Calculated properties

| Compound | Case | Method | Remark | Formation energy of the O-rich interface from the stoichiometric one, referenced to O2 at 0 K without correction [eV per O added] |
|---|---|---|---|---|
| Mo(110)/w-Al0.67Sc0.33N(0001)/Mo(110) capacitor in short circuit | 8 cation planes thick, ordered alloy with zigzag chains of the rarer cation, bcc Mo strained to fit the film, single domain, with 1/3 O added for each outermost cation at its top interface, polarized away from the top interface | PBEsol on r²SCAN+rVV10 geometries | not checked against measurements; an interface reacted; includes any change in the interface's reconstruction | -3.23 |